Calculated properties

compound & symmetry & case & functional & remark & result \\
\hline
one Rh adatom at the triangular-microfaceted B step of the Cu(111) surface & - & - & r2SCAN+rVV10 & this method missed its lab check on barriers; the adatom is metastable, as it's lower once it enters or rearranges the surface & diffusion barrier for hops on the terrace above the step 0.040 eV; hopping activation energy along the base of the step 0.431 eV; step-descent barrier by hopping, from the upper step edge 0.810 eV; step-edge (Ehrlich–Schwoebel) barrier for interlayer hopping, descent saddle minus terrace saddle 0.711 eV; interlayer diffusion barrier by the exchange (push-out) mechanism, from the upper step edge 0.011 eV; ΔE_ES for the exchange mechanism, E_TS(descent) − E_TS(terrace) -0.088 eV \\
InGaZnO4 & P2/m & Al on Zn's site next to N on O's site, Ga and Zn ordered in rows, charge +1, spin 1/2, on the O site with 2 Ga and 2 Zn at a mean 2.03 Å, about Cs symmetry, nucleus: O with 1 Al at 1.84 Å and 3 In at 2.22 to 2.23 Å, 2.7 Å from the atom with the most spin & DD-PBE0 on HSE06 geometries & - & ¹⁷O hyperfine coupling (A_xx + A_yy + A_zz)/3 -10.2 MHz; axial component of the ¹⁷O hyperfine tensor, (A∥ − A_iso)/2 -6.18 MHz; ¹⁷O quadrupole coupling constant 0.22 MHz; Voronoi spin population of the atom 0.034 electrons \\
gaseous MoO(OH) & - & name: hydroxooxomolybdenum & ωB97M-V//ωB97X-D3(BJ) & - & E(cation, optimized) − E(cation, neutral geometry) -0.14 eV; anion relaxation energy (E_relaxed − E_neutral geometry) -0.05 eV \\
polar orthorhombic (Pca21) ZrO2 with Gd on 3.12% of the cation sites and F on 1.56% of the anion sites & - & stress-free, one quasi-random Zr31GdO63F cell, uniform polarization reversal through the tetragonal structure & HSE06 on r2SCAN+rVV10 geometries & not checked against measurements & switching barrier E_b 39.4 meV per formula unit \\
dissociation of RhO(acac)* into Rh(acac)* and O* on Rh(111) & - & acac: acetylacetonate & harmonic transition-state theory on rev-vdW-DF2 & this method missed its lab check on barriers & log10 of the forward rate coefficient in s⁻¹ at 200 °C 7.8; log10 of the forward rate coefficient in s⁻¹ at 300 °C 8.8; log10 of the forward rate coefficient in s⁻¹ at 400 °C 9.4; lg(k_rev/s⁻¹) at 300 °C, site-normalised, unit coverages 10.7 \\
the intermediate in the aqueous cleavage of the Si-O bond of Si(OH)3-OSn(OH)3 (a cluster model of a silicate of Sn) by OH⁻ & - & 3 further explicit waters, etchant at 1 mol/L, associative path; at this point: adduct & B3LYP-D4/C-PCM & - & interatomic distance r(Si-O) for the bond to the departing group 1.869 Å \\
amorphous In-Ga-Zn-O (In:Ga:Zn = 10:1:1) & - & In atom (with a share of the trapped electrons; neighbours O at 2.15, 2.17, 2.24 and 2.28 Å; nearest metal In at 3.05 Å; 2.03 Å from the defect) at an O vacancy (charge 0; the missing O was bonded to 4 In; nearest metals In at 2.0 Å, In at 2.0 Å, In at 2.5 Å, In at 3.0 Å and Zn at 3.4 Å) & r2SCAN meta-GGA & a learned potential made the glass; it may ionize in a larger cell & change in atomic-sphere s occupancy Δn_s (same atom, with the defect minus without) 0.11 \\
SiH2(NMe2)2 adsorbed on bare Si(100), with buckled dimers (p(2×2)) & - & adsorbed as the whole molecule, 0.85 per square nanometre & RPBE-D3//r2SCAN+rVV10 & the same calculation in r2SCAN+rVV10 missed its lab check; partly dissociated, with a bond stretched by over 18% & energy of adsorption, negative when adsorption is favorable -2.10 eV \\
gas-phase dissociative ionization e⁻ + MoCl2(PMe3)2 → MoCl(PMe3)2⁺ + Cl + 2 e⁻ & - & - & PBE0-D3(BJ)//ωB97X-D3(BJ) & not checked against measurements; a ground state's spin is unsure & thermochemical onset at 0 K 9.67 eV \\
cyclo[CH2CH2CH2CH2CHCH] adsorbed on Al-terminated γ-TiAl(110) & - & - & detailed balance with unit sticking on r2SCAN+rVV10//rev-vdW-DF2 & the same calculation in rev-vdW-DF2 missed its lab check on binding energies; the slab's lower magnetic state isn't used & log10(k_des/s⁻¹) at 200 °C 10.2; log10(k_des/s⁻¹) at 300 °C 11.2; log10(k_des/s⁻¹) at 400 °C 11.8 \\
orthorhombic Ta₃N₅ & Cmcm & interstitial Cr atom, Δμ_i = 0 for all elements, relative to the elemental phases & rev-vdW-DF2 with HSE06 band edges & a lower state may be missing; not checked against measurements & defect formation energy E^f for a mid-gap Fermi level -0.45 eV; equilibrium charge state for a mid-gap Fermi level 3 e \\
amorphous HfO₂ with an unpassivated surface & - & top Hf atom (originally bonded to 5 O) carrying 1 tfac (the surface has 1 H on its O atoms; tfac = trifluoroacetylacetonate), 1.19 nm² surface cell & r2SCAN+rVV10 & one patch of a glass that a learned potential made & Hf Bader charge 2.74 e; sum of the Bader charges of the ligands -0.73 e; outward displacement of the Hf atom 0.11 Å; shortest Hf–surface bond length 2.05 Å; residual coordination number of the Hf atom to the surface 5 \\
ZnSe & F-43m & antiphase boundary on (110), after sliding sideways from the ideal structure, with 2×10²⁰ free holes per cm³ & HSE06 on r2SCAN geometries & not checked against measurements; the cell has little or no gap & planar fault energy 1903 mJ/m² \\
amorphous In-Ga-Zn-O (In:Ga:Zn = 3:1:2) & - & O atom (bonded to 2 Ga and 1 Zn; 2.89 Å from the defect) at interstitial H (charge +1; as a hydroxyl; nearest metals Zn at 2.2 Å, Ga at 2.5 Å, Ga at 2.8 Å, Zn at 2.8 Å and In at 3.0 Å) & HSE06 on r2SCAN geometries & such values missed their lab check; a learned potential made the glass & ¹⁷O C_Q 5.89 MHz \\
diamond(111), with one H on each top C atom & - & band of the symmetric C-H stretch of CH3 bonded to Si (3 modes per cell) at the reacting site after the step C-H* + SiMe3(NMe2) → C-SiMe3* + HNMe2, 0.9 nm² cell & r2SCAN+rVV10 & not checked against measurements; the product may have lower forms & absolute IR intensity A per cell (E-field perpendicular to the surface) 17 km/mol \\
Ce-doped polar orthorhombic ZrO₂ (Pca2₁) with Ce on 6.25% of cation sites & - & +2% biaxial strain relative to the polar phase's (111) plane, lowest-energy orientation for this phase, one Zr₃₀Ce₂O₆₄ SQS cell & r2SCAN+rVV10 & - & volume per cation site 35.18 Å3; half the trace of the in-plane stress tensor (tensile positive) 6.3 GPa \\
isolated neutral Mn–Ba atom pair & - & lowest-energy state found, classical scattering from the repulsive branch, Ba incident on Mn at rest, as a function of laboratory energy & scalar-relativistic r2SCAN & not checked against measurements & nuclear stopping cross-section S_n(E) at E = 350 eV 614 eV Å²; nuclear stopping cross-section S_n(E) at E = 1050 eV 1170 eV Å²; nuclear stopping cross-section S_n(E) at E = 3500 eV 2150 eV Å²; nuclear stopping cross-section S_n(E) at E = 10499 eV 3400 eV Å² \\
CH₃-functionalized a-SiO₂ with 4.1 Si-CH₃ sites per nm² & - & O atom (in C2H4O; bonded to C, and to Si of the surface) of reacted MeCHO (turned into C3H7O (with CH3 from the slab, on Si)), at a coverage of 0.69/nm² & r2SCAN+rVV10 & one small patch, and a learned potential made the glass; other products may be lower & interatomic distance between bonded O and C atoms 1.45 Å; adsorbate–substrate bond distance d(O–Si) 1.62 Å; vertical position with respect to the top non-H surface atom prior to adsorption -0.8 Å \\
a regular Hf-O bond near the interface of amorphous HfO2 on amorphous SiO2 & - & 2.1 Å into the amorphous HfO2 from interface 1, total charge 0, reaction: Hf-O + H2 → Hf-H + H-O & r2SCAN+rVV10 + transition-state theory with a kT/h prefactor & one path at one site in one model; not checked against measurements & log10 of the zero-point-energy-corrected forward reaction frequency in Hz (s⁻¹) at 125 °C -12.1; log10 of the zero-point-energy-corrected forward reaction frequency in Hz (s⁻¹) at 400 °C -1.6 \\
bare, unpassivated (100) TiN & - & surface Ti atom (bonded to 5 N, and to Co of the adsorbate; 0.1 Å below the adsorbate-free surface's top heavy atom) beside intact adsorbed CoCp(CO)2, at a coverage of 0.86/nm² & PBEsol ΔSCF on r2SCAN+rVV10 geometries & its lab check passed, but had no case like this; partly dissociated, with a bond stretched by over 18%; its calibration, in a metal, may not carry over & BE(Ti 2p3/2) relative to the Fermi edge with single-line experimental calibration 454.89 eV \\
α-Al₂O₃ & R3̄c & interstitial N atom, q = -1, point group C1 & RPBE at r2SCAN's lattice & - & bond length r(N–O) in the defect centre 1.506 Å \\
β-Mn-type Mo₃Al₂C & - & cell and coordinates from the r²SCAN meta-GGA & r2SCAN+SOC + Boltzmann transport with a constant mean free path & the same calculation in r2SCAN missed its lab check & Hall carrier density at 295 K from the absolute value of the average Hall coefficient 0.778 ×10²² cm⁻³; ratio of Hall mobility to mean free path (in nm) at 295 K 3.28 cm2/V·s \\
acid hydrolysis of the Hf–N bond by aqueous H₃O⁺ in the Hf(OH)₃-NHHf(OH)₃ cluster model of an oxidized hafnium nitride surface & - & hydrolytic pathway, 1 M etchant, 3 added explicit waters & r2SCAN-D4/SMD//B3LYP-D4 & this method missed its lab check; includes the metal's uptake of water; the metal may hold too few waters; forms with a further bridge, which can be much lower, were left out & Gibbs free energy of the reactant complex relative to the separated reactants at 25 °C -169.9 kJ/mol; Gibbs free energy of the product complex relative to the separated reactants at 25 °C -237.0 kJ/mol \\
loss of one H atom from adsorbed CH₃N(CH₂)CH₃ to the Ni(111) surface, leaving CH₃N(CH₂)CH₂* and H* & - & - & optB88-vdW//rev-vdW-DF2 & not checked against measurements & reaction energy at infinite separation of the adsorbed species 0.05 eV \\
dissociative electron capture by gaseous CH₂CHO to give C₂H₃⁻ and atomic oxygen & - & parent molecule: vinoxy radical & PBE0-D3(BJ)//ωB97X-D3(BJ) & not checked against measurements & thermochemical onset at 0 K 4.98 eV \\
wurtzite-type Al₀.₆₇Sc₀.₃₃N with lanthanum substituted on 16.7% of the cation sites & - & (0001) film, +3% epitaxial strain, one Al₂₄Sc₁₆La₈N₄₈ SQS supercell, single-domain state & r2SCAN meta-GGA & not checked against measurements & C11 195 GPa; C12 108 GPa; C13 108 GPa; C33 170 GPa; C44 86 GPa \\
gas-phase reaction TeCl(NHtBu) → TeCl + NHtBu & - & - & r2SCAN-D4//PBE0-D3(BJ) & not checked against measurements; spin-orbit coupling is treated only roughly & BDE_298 206.2 kJ/mol \\
hexagonal Ru & P6₃/mmc & atomic hydrogen adsorbed on the (0001) surface, A-type step (close-packed, square microfacet) on the unreconstructed stepped (011̄9) surface, terraces averaging 10.5 Å in width between alternating A- and B-type steps, H adsorbed in an hcp hollow at the terrace center, coordinated to 3 terrace Ru, 1 H per 8.1 Å of step length & DFT (PBEsol) & converged only to about 0.04 eV & change in work function (Φ − Φ_clean) -0.04 eV \\
the aqueous cleavage of the Si-N bond of SiF3-NH2 (a cluster model of silicon nitride) by HF2⁻ & - & 3 further explicit waters, etchant at 1 mol/L, associative path & B3LYP-D4/C-PCM & this method missed its lab check; another path, with a much lower barrier, may be taken instead; ωB97M-V's Si-N barriers are far below those from measured etch rates & G(top) − G(bottom) at 25 °C for the two points that set the ωB97M-V barrier 47.8 kJ/mol \\
GaAs & - & H replacing As, 1E20 defects/cm3 of charge +2, H relaxes away from the ideal site, phonon scattering by carriers not included & HSE06 (partly with r2SCAN force constants) + T-matrix and Boltzmann transport & the same calculation in r2SCAN missed its lab check on dopants that give free carriers; the defect's scattering is probably a little low; rough, as an atom is too loosely held to be harmonic & average inverse relaxation time for phonon-defect scattering at 0.5 THz 0.44 ns⁻¹; average inverse relaxation time for phonon-defect scattering at 1 THz 10 ns⁻¹; average inverse relaxation time for phonon-defect scattering at 1.5 THz 89 ns⁻¹; average inverse relaxation time for phonon-defect scattering at 2 THz 130 ns⁻¹; average inverse relaxation time for phonon-defect scattering at 3 THz 100 ns⁻¹; average inverse relaxation time for phonon-defect scattering at 4 THz 85 ns⁻¹ \\
the reaction MoO(OH)I2* → MoOI2* + OH* on Mo(111) & - & - & harmonic transition-state theory on RPBE//rev-vdW-DF2 & a bond is so stretched that an adsorbate may be little more than its pieces; the barrier may be far too high, as the path may not begin at the reactant's lowest pose; only an estimate, as no saddle converged & lg(k_rev/s⁻¹) at 300 °C, site-normalised, unit coverages 4.8 \\
monoclinic ordered Sc₀.₁₂₅Al₀.₈₇₅N & Cm & Fe replacing Sc, ordered phase of the alloy & r2SCAN with HSE06 band edges & such peaks were too low in GaN; this method missed its lab check on levels & photoluminescence peak energy for radiative recombination of a valence-band hole with the defect in charge state -1 3.32 eV \\